## trigonal Rb3Bi(AsO4)2 [#164]
DFT (r2SCAN) results
electron effective mass mn* (density of states): 0.61 mₑ
effective density of states in the conduction band at room temperature: 1.2e+19 cm⁻³
spacing of the two lowest CBs: 1.50 eV
mh*: 1.4 mₑ
m*_DOS,h: 2.1 mₑ
valence-band effective DOS at room temperature: 7.7e+19 cm⁻³

## triclinic VSe2F5 [#2]
r2SCAN+U+rVV10 results
electron effective mass mn* (density of states): 2.9 mₑ
effective density of states in the conduction band at room temperature: 1.2e+20 cm⁻³
CB1–CB2 separation within the CBM spin channel: 0.36 eV
mh*: 0.69 mₑ
m*_DOS,h: 3.3 mₑ
valence-band effective DOS at room temperature: 1.5e+20 cm⁻³

## trigonal RbKRuF6 [#149]
DFT (r2SCAN) results
electron effective mass mn* (density of states): 24 mₑ
effective density of states in the conduction band at room temperature: 2.9e+21 cm⁻³
CB1–CB2 separation within the CBM spin channel: 0.00 eV
energy separation to the opposite-spin conduction band minimum: 1.84 eV
m*_DOS,h: 14 mₑ
valence-band effective DOS at room temperature: 1.4e+21 cm⁻³

## hexagonal Eu4OBr6 [#186]
r2SCAN+rVV10 results
electron effective mass mn* (density of states): 0.20 mₑ
effective density of states in the conduction band at room temperature: 2.3e+18 cm⁻³
CB1–CB2 separation within the CBM spin channel: 0.18 eV
energy separation to the opposite-spin conduction band minimum: 0.46 eV
m*_DOS,h: 17 mₑ
valence-band effective DOS at room temperature: 1.7e+21 cm⁻³

## orthorhombic Cs2UAs2O9 [#59]
DFT (r2SCAN) results
electron effective mass mn* (density of states): 36 mₑ
effective density of states in the conduction band at room temperature: 5.3e+21 cm⁻³
spacing of the two lowest CBs: 0.00 eV
mh*: 13 mₑ
m*_DOS,h: 8.0 mₑ
valence-band effective DOS at room temperature: 5.7e+20 cm⁻³

## tetragonal Cs2MoSCl5 [#107]
r2SCAN+U+rVV10 results
electron effective mass mn* (density of states): 8.6 mₑ
effective density of states in the conduction band at room temperature: 6.3e+20 cm⁻³
CB1–CB2 separation within the CBM spin channel: 0.00 eV
mh*: 9.6 mₑ
m*_DOS,h: 6.6 mₑ
valence-band effective DOS at room temperature: 4.3e+20 cm⁻³

## SrMgBe2F8 [C2/m]
DFT (r2SCAN) results
electron effective mass mn* (density of states): 0.62 mₑ
effective density of states in the conduction band at room temperature: 1.2e+19 cm⁻³
spacing of the two lowest CBs: 1.93 eV
mh*: 4.1 mₑ
m*_DOS,h: 6.6 mₑ
valence-band effective DOS at room temperature: 4.2e+20 cm⁻³

## monoclinic K2Li2CeSe4 [#12]
r2SCAN+rVV10 results
electron effective mass mn* (density of states): 30 mₑ
effective density of states in the conduction band at room temperature: 4.1e+21 cm⁻³
spacing of the two lowest CBs: 0.00 eV
mh*: 2.3 mₑ
m*_DOS,h: 3.1 mₑ
valence-band effective DOS at room temperature: 1.4e+20 cm⁻³

## trigonal Na2ZrBr6 [#162]
r2SCAN+rVV10 results
electron effective mass mn* (density of states): 11 mₑ
effective density of states in the conduction band at room temperature: 9.2e+20 cm⁻³
spacing of the two lowest CBs: 0.00 eV
mh*: 1.2 mₑ
m*_DOS,h: 2.2 mₑ
valence-band effective DOS at room temperature: 8.1e+19 cm⁻³

## RaUSi2O8 [Cmcm]
DFT (r2SCAN) results
electron effective mass mn* (density of states): 26 mₑ
effective density of states in the conduction band at room temperature: 3.4e+21 cm⁻³
spacing of the two lowest CBs: 0.00 eV
mh*: 8.1 mₑ
m*_DOS,h: 13 mₑ
valence-band effective DOS at room temperature: 1.2e+21 cm⁻³

## rhombohedral HoH2Br [#166]
r2SCAN+rVV10 results
electron effective mass mn* (density of states): 2.7 mₑ
effective density of states in the conduction band at room temperature: 1.1e+20 cm⁻³
spacing of the two lowest CBs: 0.43 eV
mh*: 0.28 mₑ
m*_DOS,h: 0.65 mₑ
valence-band effective DOS at room temperature: 1.3e+19 cm⁻³

## La3TcO6(BO3) [P63]
DFT (r2SCAN) results
electron effective mass mn* (density of states): 10 mₑ
effective density of states in the conduction band at room temperature: 8e+20 cm⁻³
CB1–CB2 separation within the CBM spin channel: 0.00 eV
mh*: 35 mₑ
m*_DOS,h: 11 mₑ
valence-band effective DOS at room temperature: 9.8e+20 cm⁻³

## C11H9ClN2 [P-1]
r2SCAN+rVV10 results
electron effective mass mn* (density of states): 3.0 mₑ
effective density of states in the conduction band at room temperature: 1.3e+20 cm⁻³
spacing of the two lowest CBs: 0.05 eV
mh*: 4.3 mₑ
m*_DOS,h: 4.8 mₑ
valence-band effective DOS at room temperature: 2.7e+20 cm⁻³

## monoclinic HfMoO4 [#12]
r2SCAN+U results
electron effective mass mn* (density of states): 6.6 mₑ
effective density of states in the conduction band at room temperature: 4.2e+20 cm⁻³
CB1–CB2 separation within the CBM spin channel: 0.99 eV
mh*: 2.8 mₑ
m*_DOS,h: 5.2 mₑ
valence-band effective DOS at room temperature: 3e+20 cm⁻³

## monoclinic ordered KBr0.2Cl0.8 [#12]
r2SCAN+rVV10 results
electron effective mass mn* (density of states): 0.43 mₑ
effective density of states in the conduction band at room temperature: 7.1e+18 cm⁻³
spacing of the two lowest CBs: 1.66 eV
mh*: 3.4 mₑ
m*_DOS,h: 5.6 mₑ
valence-band effective DOS at room temperature: 3.3e+20 cm⁻³

## monoclinic Na3Ce2PuTe6 [#12]
r2SCAN+rVV10 results
electron effective mass mn* (density of states): 7.4 mₑ
effective density of states in the conduction band at room temperature: 5e+20 cm⁻³
CB1–CB2 separation within the CBM spin channel: 0.00 eV
energy separation to the opposite-spin conduction band minimum: 0.72 eV
mh*: 48 mₑ
m*_DOS,h: 15 mₑ

## rhombohedral CsTlBr3 [#148]
r2SCAN+rVV10 results
electron effective mass mn* (density of states): 0.67 mₑ
effective density of states in the conduction band at room temperature: 1.4e+19 cm⁻³
spacing of the two lowest CBs: 3.98 eV
mh*: 0.66 mₑ
m*_DOS,h: 3.6 mₑ
valence-band effective DOS at room temperature: 1.7e+20 cm⁻³

## monoclinic Rb2FePu3O12 [#12]
DFT (r2SCAN) results
electron effective mass mn* (density of states): 6.6 mₑ
effective density of states in the conduction band at room temperature: 4.3e+20 cm⁻³
CB1–CB2 separation within the CBM spin channel: 0.00 eV
energy separation to the opposite-spin conduction band minimum: 0.18 eV
mh*: 5.5 mₑ
m*_DOS,h: 6.6 mₑ

## monoclinic C2H13B11KNO [#12]
r2SCAN+rVV10 results
electron effective mass mn* (density of states): 4.2 mₑ
effective density of states in the conduction band at room temperature: 2.2e+20 cm⁻³
spacing of the two lowest CBs: 0.34 eV
mh*: 23 mₑ
m*_DOS,h: 12 mₑ
valence-band effective DOS at room temperature: 1e+21 cm⁻³

## rhombohedral Cs2U3PuO12 [#166]
DFT (r2SCAN) results
electron effective mass mn* (density of states): 11 mₑ
effective density of states in the conduction band at room temperature: 8.5e+20 cm⁻³
CB1–CB2 separation within the CBM spin channel: 0.02 eV
energy separation to the opposite-spin conduction band minimum: 0.02 eV
m*_DOS,h: 14 mₑ
valence-band effective DOS at room temperature: 1.4e+21 cm⁻³

## monoclinic Tl2Ag(CO3)2 [#12]
DFT (r2SCAN) results
electron effective mass mn* (density of states): 3.3 mₑ
effective density of states in the conduction band at room temperature: 1.5e+20 cm⁻³
CB1–CB2 separation within the CBM spin channel: 3.30 eV
mh*: 0.54 mₑ
m*_DOS,h: 4.4 mₑ
valence-band effective DOS at room temperature: 2.3e+20 cm⁻³

## monoclinic Ca(SCN)2 [#15]
DFT (r2SCAN) results
electron effective mass mn* (density of states): 6.7 mₑ
effective density of states in the conduction band at room temperature: 4.3e+20 cm⁻³
spacing of the two lowest CBs: 0.26 eV
mh*: 1.4 mₑ
m*_DOS,h: 3.4 mₑ
valence-band effective DOS at room temperature: 1.6e+20 cm⁻³

## monoclinic RbCoMoCl6 [#5]
r2SCAN+U+rVV10 results
electron effective mass mn* (density of states): 21 mₑ
effective density of states in the conduction band at room temperature: 2.4e+21 cm⁻³
CB1–CB2 separation within the CBM spin channel: 0.67 eV
energy separation to the opposite-spin conduction band minimum: 1.16 eV
mh*: 4.0 mₑ
m*_DOS,h: 2.4 mₑ

## trigonal Tl3Cd2NiF9 [#164]
r2SCAN+U results
electron effective mass mn* (density of states): 1.3 mₑ
effective density of states in the conduction band at room temperature: 3.6e+19 cm⁻³
CB1–CB2 separation within the CBM spin channel: 0.44 eV
mh*: 2.9 mₑ
m*_DOS,h: 5.5 mₑ
valence-band effective DOS at room temperature: 3.3e+20 cm⁻³

## pyrochlore Lu2Ti2O7 [#227]
DFT (r2SCAN) results
electron effective mass mn* (density of states): 1.3 mₑ
effective density of states in the conduction band at room temperature: 3.5e+19 cm⁻³
spacing of the two lowest CBs: 0.10 eV
mh*: 1.4 mₑ
m*_DOS,h: 4.8 mₑ
valence-band effective DOS at room temperature: 2.7e+20 cm⁻³

## monoclinic Tl2PaBr6 [#14]
r2SCAN+rVV10 results
electron effective mass mn* (density of states): 9.1 mₑ
effective density of states in the conduction band at room temperature: 6.9e+20 cm⁻³
CB1–CB2 separation within the CBM spin channel: 0.00 eV
energy separation to the opposite-spin conduction band minimum: 0.43 eV
m*_DOS,h: 13 mₑ
valence-band effective DOS at room temperature: 1.2e+21 cm⁻³

## tetragonal SrAgF4 [#88]
DFT (r2SCAN) results
electron effective mass mn* (density of states): 6.9 mₑ
effective density of states in the conduction band at room temperature: 4.6e+20 cm⁻³
CB1–CB2 separation within the CBM spin channel: 3.45 eV
mh*: 19 mₑ
m*_DOS,h: 31 mₑ
valence-band effective DOS at room temperature: 4.3e+21 cm⁻³

## CsBiGeO4 [P21/m]
DFT (r2SCAN) results
electron effective mass mn* (density of states): 1.9 mₑ
effective density of states in the conduction band at room temperature: 6.8e+19 cm⁻³
spacing of the two lowest CBs: 0.00 eV
mh*: 5.5 mₑ
m*_DOS,h: 8.0 mₑ
valence-band effective DOS at room temperature: 5.6e+20 cm⁻³

## rhombohedral Na3MnIn3Cl8 [#166]
r2SCAN+U+rVV10 results
electron effective mass mn* (density of states): 0.62 mₑ
effective density of states in the conduction band at room temperature: 1.2e+19 cm⁻³
CB1–CB2 separation within the CBM spin channel: 0.46 eV
mh*: 1.5 mₑ
m*_DOS,h: 3.1 mₑ
valence-band effective DOS at room temperature: 1.4e+20 cm⁻³

## hexagonal NiSe [P63/mmc]
DFT (r2SCAN) results
electron effective mass mn* (density of states): 1.8 mₑ
effective density of states in the conduction band at room temperature: 6.2e+19 cm⁻³
CB1–CB2 separation within the CBM spin channel: 0.43 eV
mh*: 0.51 mₑ
m*_DOS,h: 3.3 mₑ
valence-band effective DOS at room temperature: 1.5e+20 cm⁻³

## orthorhombic Cs2Th2S5 [#64]
r2SCAN+rVV10 results
electron effective mass mn* (density of states): 1.0 mₑ
effective density of states in the conduction band at room temperature: 2.5e+19 cm⁻³
spacing of the two lowest CBs: 1.14 eV
mh*: 1.2 mₑ
m*_DOS,h: 3.1 mₑ
valence-band effective DOS at room temperature: 1.4e+20 cm⁻³

## monoclinic InCr5Se8 [#8]
DFT (r2SCAN) results
electron effective mass mn* (density of states): 1.5 mₑ
effective density of states in the conduction band at room temperature: 4.5e+19 cm⁻³
CB1–CB2 separation within the CBM spin channel: 0.04 eV
energy separation to the opposite-spin conduction band minimum: 0.69 eV
mh*: 1.5 mₑ
m*_DOS,h: 2.0 mₑ